Calculated properties

When an interstitial F atom (F$_\text{i}$) in hexagonal vanadium(III) nitride (P$\bar{6}$m2) (lowest-energy site, F coordinated by 3 V and 6 N, F from HF with H$_{2}$ as by-product) is calculated with RPBE on rescaled r²SCAN geometries (remark: not checked against measurements), the solution energy E$_{sol}$ excluding zero-point energy is 5.19 eV and the zero-point-corrected dissolution energy (zero-point term from r²SCAN) is 5.21 eV.
We ran HSE06 on r²SCAN geometries on an O atom (bonded to 4 Zn; 3.03 Å from the defect) at interstitial H (charge +1; as a hydroxyl; nearest metals Zn at 2.4 Å, Zn at 2.4 Å, Zn at 2.5 Å, Zn at 2.5 Å and Zn at 2.7 Å) in amorphous Ga-Zn oxide (Ga:Zn = 1:5) (remark: such values missed their lab check; a learned potential made the glass) and found that its ¹⁷O C_Q is 2.62 MHz.
We ran DFT-HSE06 on the vacancy-Si pair (VO–SiHf) in hafnium zirconate (Pc) (O site, 2 Hf + 1 Zr neighbours at a mean 2.11 Å, net moment 0 μB at charge 0 and 1 μB at charge -1, metastable form at charge 0) and found that its ΔQ (0/-1) is 4.56 amu^½ Å and its maximum ionic displacement between the 0 and -1 charge states is 0.62 angstrom.
When the gas-phase ligand-exchange reaction PtCl2(CO)2 + SiF4 → PtClF(CO)2 + SiClF3 is calculated with transition-state theory with Eckart tunneling on PBE0-D3(BJ)//ωB97X-D3(BJ) (remark: not checked against measurements), the log10 of the bimolecular rate constant in cm³/(molecule·s) at 100 °C (high-pressure limit) is -33.9, the log10 of the bimolecular rate constant in cm³/(molecule·s) at 200 °C (high-pressure limit) is -29.8, the log10 of the bimolecular rate constant in cm³/(molecule·s) at 300 °C (high-pressure limit) is -27.2 and the log10 of the bimolecular rate constant in cm³/(molecule·s) at 400 °C (high-pressure limit) is -25.3.
When the gas-phase protolysis SiCl(CH3)2(NH2) + NH3 → SiCl(CH3)(NH2)2 + CH4 is calculated with ωB97M-V//ωB97X-D3(BJ) (remark: this method missed its lab check on activation energies), the enthalpy barrier at 298 K with respect to the free reactants on the singlet potential energy surface is 169.6 kJ mol⁻¹.
We ran DFT-r2SCAN on an O atom (neighbours Zn at 1.92 Å (which has 4 O), Zn at 1.97 Å (3 O), Zn at 1.99 Å (4 O), Zn at 2.01 Å (4 O); 3.24 Å from the defect) at an O vacancy holding one H (charge 0; as H on metal; the missing O was bonded to 1 Ga and 3 Zn; nearest metals Ga at 1.7 Å, Zn at 2.0 Å, Zn at 2.8 Å, Zn at 3.1 Å and Ga at 3.5 Å) in amorphous Ga-Zn oxide (Ga:Zn = 1:2) (remark: not checked against measurements; a learned potential made the glass; the structure isn't a minimum in HSE06; it may ionize in a larger cell; this form is never the stable one in HSE06) and found that its oxygen-17 isotropic hyperfine coupling (HFC) is -68.5 MHz, its smallest-magnitude principal value of the ¹⁷O hyperfine tensor is -63.5 MHz, its intermediate-magnitude principal component of the oxygen-17 hyperfine interaction is -64.0 MHz and its principal value of A(¹⁷O) with the largest magnitude is -78.1 MHz.
When the reaction H$_{2}$* → 2 H* on O-precovered (12.1 nm⁻²), Si-terminated tetragonal WSi$_{2}$(112) (1.24 nm² surface supercell) is calculated with harmonic transition-state theory on optB88-vdW//rev-vdW-DF2 (remark: the same calculation in rev-vdW-DF2 missed its lab check on clean surfaces' barriers; the barrier may be too high, as the path starts above the reactants' lowest state; the surface itself rearranges; the layer rearranges into a higher form than its reference, and a lower one may exist; may include a further rebuilding of the surface), the log10 of the reactive sticking coefficient at 300 °C, neglecting site blocking by the layer is -9.8.
We ran DFT-r2SCAN on the 12 O atoms (those within 4 Å of the defect) at interstitial H (charge -1; as H on metal; nearest metals Ga at 1.7 Å, In at 2.2 Å, In at 2.8 Å, Ga at 2.9 Å and Ga at 3.1 Å) in amorphous oxide of In and Ga in the atomic ratio 2:1 (remark: not checked against measurements; a learned potential made the glass; the structure isn't a minimum in HSE06; usually not the lowest form at this charge; without the cell's charged background, about 0.2 eV higher per unit of positive charge) and found that its mean initial-state chemical shift in O 1s binding energy with respect to the same sites in the defect-free host is 0.06 eV.
We ran RPBE//r²SCAN+rVV10 on the reaction Ga(CH3)3(g) → Ga(CH3)2* + CH3* (dissociative adsorption) at two neighbouring atoms of a step's edge (bare Si and bare Si) on otherwise hydrogen-terminated Si(001) 2x1 surface with non-rebonded SB-type steps (surface cell area 4.73 nm²) (remark: not checked against measurements) and found that its E$_{rxn}$ (product vs. separated reactants) is -1.76 eV.
We ran DFT-r2SCAN on an In atom (bonded to 5 O; to 6 O without the defect; 2.94 Å from the defect) at interstitial H (charge -1; as a hydroxyl; nearest metals Ga at 2.3 Å, In at 2.5 Å, Ga at 2.5 Å, In at 2.6 Å and In at 2.9 Å) in amorphous In-Ga-Zn oxide (In:Ga:Zn = 3:2:1) (remark: not checked against measurements; a learned potential made the glass; metals trap two of the electrons, and in HSE06 such forms are almost never as stable as charge +1; includes a lasting rearrangement of the glass; without the cell's charged background, about 0.2 eV higher per unit of positive charge; with the core hole its sign may differ) and found that its initial-state chemical shift of the In 1s binding energy from its mean in the defect-free film is 0.17 eV and its initial-state chemical shift of the In 1s XPS binding energy from the same atom's defect-free value is 0.26 eV.
When an interstitial P atom (P$_\text{i}$) in cubic MgZn$_{3}$Se$_{4}$ (P$\bar{4}$3m) (atomically ordered alloy) is calculated with DFT-HSE06 (remark: a lower state may be missing; the guest may have taken a host atom's site; this method missed its lab check), the highest stable defect charge state is 3 e.
When a C atom (bonded to 3 H and O; one of 4 alike) of intact adsorbed Ti(OMe)4 on bare Cu(111) (coverage 1.14 per nm²) is calculated with r²SCAN on r²SCAN+rVV10 geometries, the ground-state Bader charge of C is 0.48 e and the full span of initial-state C 1s XPS shifts within the set of like atoms (highest − lowest) is 0.08 eV.
When cleavage fracture on (0001) planes in hexagonal carborundum (P6$_{3}$mc) (Si/C-terminated surface pair of 6H, formed by parting adjacent atomic layers originally 1.89 Å apart) is calculated with DFT-r2SCAN (remark: not checked against measurements), the σ$_{max}$ of the rigid traction–separation curve is 57.5 GPa and the opening displacement at peak traction is 0.52 angstrom.
We ran HSE06 on r²SCAN geometries on an O atom (neighbours Ga at 1.81 Å (which has 3 O), Ga at 1.88 Å (4 O), Ga at 1.97 Å (5 O); 1.96 Å from the defect) at an O vacancy with one H 2.3 Å away (charge 0; as H on metal; the missing O was bonded to 3 Ga; the metals nearest to the vacant site are Ga at 1.6 Å, Ga at 1.7 Å, Ga at 1.9 Å, Zn at 3.2 Å and Ga at 3.3 Å) in amorphous oxide of Ga and Zn in the atomic ratio 5:1 (remark: not checked against measurements; a learned potential made the glass; this form is never the stable one in HSE06) and found that its oxygen-17 isotropic hyperfine coupling (HFC) is -38.9 MHz, its smallest-magnitude principal value of the ¹⁷O hyperfine tensor is -22.5 MHz, its intermediate-magnitude principal component of the oxygen-17 hyperfine interaction is -23.0 MHz and its principal value of A(¹⁷O) with the largest magnitude is -71.2 MHz.
When gaseous PtS2 (name: platinum disulfide) is calculated with binary-encounter-Bethe (BEB) theory on G0W0 levels//ωB97X-D3(BJ) (remark: not checked against measurements; spin-contaminated), the total electron ionization cross section at 10 eV is 0.0479 Å², the total electron ionization cross section at 12 eV is 1.04 Å², the total electron ionization cross section at 15 eV is 3.21 Å², the total electron ionization cross section at 20 eV is 6.48 Å², the total electron ionization cross section at 30 eV is 10.6 Å² and the total electron ionization cross section at 50 eV is 13.5 Å².
When an O atom (bonded to 3 In and 1 Zn; 3.12 Å from the defect) at an O vacancy holding one H (charge +1; as H on metal; the missing O was bonded to 4 In; nearest metals In at 2.0 Å, In at 2.4 Å, In at 2.5 Å, In at 2.7 Å and Zn at 3.1 Å) in amorphous oxide of In and Zn in the atomic ratio 5:1 is calculated with HSE06 on r²SCAN geometries (remark: such values missed their lab check; a learned potential made the glass), the ¹⁷O C_Q is 3.66 MHz.
When aqueous [Co(C6H8N3O2)(H2O)3]⁺ (octahedral, quartet, ligand bound by 1 amine N, 1 carboxyl O and 1 ring N, protonated at ring N; ligand, in any protonation state: L-histidinate) is calculated with B3LYP-D4/C-PCM with 12 explicit outer waters, the average distance from cobalt to the nitrogen donor in the ligand's ring is 2.108 angstrom, the mean cobalt–amine nitrogen bond length is 2.135 angstrom, the mean Co–O_carboxyl distance is 2.175 angstrom, the average Co–OH₂ bond length is 2.162 angstrom, the n$_{HB}$ donated to outer-shell waters is 7 and the no. of H-bonds accepted from outer H₂O is 6.
When the reactant complex of the gas-phase abstraction Nb((CH3)3CN)(N(CH3)2)3 + CH3 → Nb(CH3C(CH2)(CH3)N)(N(CH3)2)3 + CH4 (doublet state) is calculated with PBE0-D3(BJ)//ωB97X-D3(BJ) (remark: not checked against measurements), the enthalpy change from the free reactants at 298 K is -5.5 kJ mol⁻¹.
We ran HISS on an O vacancy with added S near the interface of amorphous SiO2 on monolayer MoS2 (1.8 Å into the amorphous SiO2 from interface 1) (remark: one site in one model; not checked against measurements) and found that its passivation reaction energy (negative if exothermic) exchanging atoms with orthorhombic S8 (Fermi level at mid-gap of monolayer MoS2) is -2.72 eV and its passivation reaction energy (negative if exothermic) from H2S, releasing H2 (Fermi level at mid-gap of monolayer MoS2) is -2.22 eV.
We ran PBEsol on HSE06 geometries on Cl on O's site next to Sc on Zr's site in monoclinic ZrO2 (P21/c) (charge +1, spin 1/2, on the O site with 3 Zr at a mean 2.09 Å, about C1 symmetry, nucleus: Zr with 7 O at 2.04 to 2.27 Å, 2.18 Å from the atom with the most spin) (remark: this charge is never the stable one) and found that its C$_{Q}$(⁹¹Zr) is 11.0 MHz and its Voronoi atomic spin population ρ is -0.012 electrons.
We ran rev-vdW-DF2 on an ordered monolayer of the carboxylic acid C13H23F3O2 (R-COOH → RCOO* + H*, R = 12,12,12-trifluorododecyl, H* on a surface anion) on bare anatase TiO2(101) (3.45 molecules per nm², 2 per cell) (remark: not checked against measurements) and found that its monolayer formation energy per molecule from the uncoated substrate and the vapor (negative values favorable) is -2.24 eV and its area-normalized reaction energy with respect to the uncoated substrate and the vapor (negative values favorable) is -7.7 eV/nm².
When the gas-phase oxygen transfer Cu(acac) + N2O → CuO(acac) + N2 (acac: acetylacetonate) is calculated with PW6B95-D3(BJ)//ωB97X-D3(BJ) (remark: the same calculation in ωB97M-V missed its lab check on activation energies; a far lower saddle may exist), the enthalpy of the transition state at 298 K relative to the separated reactants for step 2 of 2 on the triplet pathway is 82.8 kJ mol⁻¹.
When a capacitor at V = 0 (film: wurtzite Al$_{0.67}$Sc$_{0.33}$N (0001), both electrodes: TiN (111) with Ti termination) (8 cation planes thick, ordered alloy with zigzag chains of the rarer cation, rock-salt TiN strained to fit the film, abrupt single-domain model, with Ta in place of the metal of the electrode's first plane at its top interface, at the top electrode) is calculated with LDA on r²SCAN+rVV10 geometries (remark: the same calculation in r2SCAN+rVV10 missed its lab check; the electrode is strained by up to 5.6%; an electrode reconstructed; includes any change in the interface's bonding), the electron barrier change ΔΦ$_{n}$ upon polarization switching (away from the electrode minus toward it) is -0.80 eV.
When Al(CH3)2Br adsorbed on Al-terminated D023-ZrAl3(110) is calculated with rev-vdW-DF2 (remark: some starts fell apart, so it may be short-lived), the d$_{min}$(Al_ads-Al_surf) is 2.70 angstrom, the d$_{min}$(Al–Zr), adsorbate Al to surface Zr is 2.89 angstrom, the d$_{min}$(Br–Al), adsorbate Br to surface Al is 2.53 angstrom, the d$_{min}$(C–Al), adsorbate C to surface Al is 2.15 angstrom, the adsorbate Al–Br bond length is 2.61 angstrom and the longest Al-C bond length in the adsorbate is 2.30 angstrom.